Crystal & Space group & System & Functional & Surface formation energy [J/m2] \\
\hline
(11$\bar{2}$0)-oriented Al$_{2}$CoNi$_{2}$Ti surface & P3m1 & 6.2 Å film & DFT (PBE) & 1.8 \\